Calculated properties

compound & system & method & remark & result \\
\hline
Al(CH$_3$CH(CH$_2$)CH$_3$)Br$_2$ adsorbate on Al$_3$Ta(110) with Al termination & - & r2SCAN+rVV10//rev-vdW-DF2 & the same calculation in rev-vdW-DF2 missed its lab check on binding energies & harmonic free energy of adsorption at 10 Pa (200 °C) -0.90 eV; harmonic free energy of adsorption at 10 Pa (300 °C) -0.61 eV; harmonic free energy of adsorption at 10 Pa (400 °C) -0.33 eV \\
SiF3CH3 adsorbed on Si-terminated hexagonal MoSi2(10-11) & - & RPBE//rev-vdW-DF2 & the same calculation in rev-vdW-DF2 missed its lab check & adsorption energy (negative if bound) 0.09 eV; formation energy (against CH4(g), SiH4(g), HF(g) and H2(g)) -3.28 eV \\
layered hexagonal phase of Al$_{0.75}$Sc$_{0.25}$N with a lanthanum cation fraction of 2.08%, constrained to stay flat & stress-free, one quasi-random Al35Sc12LaN48 cell & r2SCAN+rVV10 & not checked against measurements & lattice constant a 3.415 Å; lattice constant c 4.289 Å \\
BaTiO$_3$(001) thin-film capacitor (polar tetragonal P4mm phase) with TiC(001) electrodes at zero bias (short circuit) & 17 cation planes thick, ending in BaO, rock-salt TiC strained to fit the film, abrupt single-domain model, at the interface that the polarization points toward & r2SCAN+rVV10 & not checked against measurements; the electrode is strained by up to 8.2% & areal density of contacts from the film's Ba to the electrode's Ti 31.8 per nm²; shortest length of contacts from the film's Ba to the electrode's Ti 3.12 Å; mean length of contacts from the film's Ba to the electrode's Ti 3.87 Å; areal density of contacts from the film's Ba to the electrode's C 25.4 per nm²; shortest length of contacts from the film's Ba to the electrode's C 3.43 Å; mean length of contacts from the film's Ba to the electrode's C 3.43 Å \\
CH$_3$I/IrSi(011), Si-terminated, axes b < a < c & - & detailed balance with unit sticking on rev-vdW-DF2 & this method missed its lab check on binding energies & log10 of the desorption rate constant in s⁻¹ (200 °C) 8.9; log10 of the desorption rate constant in s⁻¹ (300 °C) 9.9; log10 of the desorption rate constant in s⁻¹ (400 °C) 10.6 \\
amorphous InGaZnO4 of low density (4.75 g/cm³) & O atom (neighbours Ga at 1.91 Å (which has 3 O), Zn at 2.09 Å (3 O), In at 2.17 Å (5 O), In at 2.44 Å (6 O); 2.62 Å from the defect) at an O vacancy holding one H (charge 0; as H on metal; the missing O was bonded to 2 Ga and 1 Zn; nearest metals Zn at 1.7 Å, Ga at 1.7 Å, Ga at 2.7 Å, Ga at 3.6 Å and In at 3.8 Å) & HSE06 on r2SCAN geometries & a learned potential made the glass; it may ionize in a larger cell; this form is never the stable one in HSE06 & net s spin on the atom (in its PAW sphere) 0.011 electrons; net p spin on the atom (in its PAW sphere) 0.057 electrons \\
a (111) superlattice of perovskite SrTiO3 and SrSnO3 & 3 and 1 cation planes in turn, stress-free, space group C2/m, pseudocubic axes a ≤ b ≤ c & PBEsol & the same calculation in r2SCAN+rVV10 missed its lab check; its symmetry isn't settled; omits the quantum motion that keeps real SrTiO3 non-polar & soft-mode frequency along a 101 cm-1; soft-mode frequency along b 72 cm-1; soft-mode frequency along c 72 cm-1; soft-mode share of the ionic permittivity along a 0.23; soft-mode share of the ionic permittivity along b 0.61; soft-mode share of the ionic permittivity along c 0.61 \\
amorphous SiO2 with 4.1 OH per nm² & reaction Mo(CO)6 → Mo(CO)5* + CO at a full inhibitor layer of benzotriazole (bound by benzotriazole + OH* → C6H4N3* + H2O; 2.1 per nm²), less one molecule per cell,, 1.45 nm² cell & r2SCAN+rVV10 & one patch of a glass that a learned potential made; the reference layer relaxed to a lower form; the slab has a lower form & Bader charge of the reacting O atom at the transition state -1.51 e; Bader charge of the reacting Mo atom at the transition state 1.46 e; Bader charge of the reacting C atom at the transition state 1.14 e \\
amorphous In-Ga-O with In:Ga = 2:1 & In atom (neighbours O at 2.11, 2.13, 2.17, 2.22 and 2.24 Å; nearest metal Ga at 3.10 Å; 4.09 Å from the defect) at an O vacancy (charge +1; the missing O was bonded to 2 In and 2 Ga; nearest metals In at 1.8 Å, Ga at 2.0 Å, In at 2.3 Å, Ga at 2.8 Å and Ga at 3.4 Å) & HSE06 on r2SCAN geometries & not checked against measurements; a learned potential made the glass; it may ionize in a larger cell; this method's Ga and In couplings were 30 to 70% too small in two measured radicals; the isotropic part lacks core polarization; this form is never the stable one in HSE06 & isotropic ¹¹⁵In hyperfine coupling 194 MHz; principal ¹¹⁵In hyperfine value (smallest in size) 191 MHz; principal ¹¹⁵In hyperfine value (middle in size) 192 MHz; principal ¹¹⁵In hyperfine value (largest in size) 199 MHz \\
isolated neutral Co–Ni atom pair & lowest electronic state found, spin-unrestricted & scalar-relativistic r2SCAN & - & expectation value of S² (0.25 Å apart) 4.01; expectation value of S² (0.3 Å apart) 3.97; expectation value of S² (0.35 Å apart) 0.76; expectation value of S² (0.4 Å apart) 3.76; expectation value of S² (0.45 Å apart) 0.75; expectation value of S² (0.5 Å apart) 3.75 \\
clean c-TaN(100) with a distorted structure & Cl atom (bonded to Hf, and to Ta of the surface; one of 4 alike) of intact adsorbed HfCl4, coverage 0.65 per nm² & r2SCAN ΔSCF on r2SCAN+rVV10 geometries & not checked against measurements; the thin slab distorts; the surface is metastable, as it has a lower form; the slab is probably too thin, so it may be 0.4 eV off & core-level Cl 2p3/2 binding-energy shift (relative to Cl bonded to Hf in gaseous HfCl4, after adding the adsorbate-free surface's work function) -2.94 eV; initial-state part of the Cl 2p3/2 shift (relative to Cl bonded to Hf in gaseous HfCl4, after adding the adsorbate-free surface's work function) -0.67 eV; final-state (screening) part of the Cl 2p3/2 shift (relative to Cl bonded to Hf in gaseous HfCl4, after adding the adsorbate-free surface's work function) -2.27 eV \\
a single Cu adatom at a close-packed step of Mo(110) & - & transition-state theory on r2SCAN+rVV10 & this method missed its lab check on barriers; the slab's magnetism may be an artefact & rate per path of descending the step by a hop (25 °C) 420 s⁻¹; rate per path of descending the step by a hop (100 °C) 34000 s⁻¹; rate per path of descending the step by a hop (250 °C) 5.1e+06 s⁻¹; rate per path of descending the step by a hop (400 °C) 8.2e+07 s⁻¹ \\